First-principles data

Ag3 K2 Na1 Sb2 in R3̄m, rhombohedral; r2SCAN+D3(BJ)-ATM; average high-frequency dielectric constant: 8.832; static refractive index n(0) averaged over directions: 2.972
Ca2 Li1 P1 Se1 in P4/mmm, tetragonal, (001) biaxial strain, ε = -4.5%; PBEsol (remark: doubtful); average high-frequency dielectric constant: 7.429; static refractive index n(0) averaged over directions: 2.726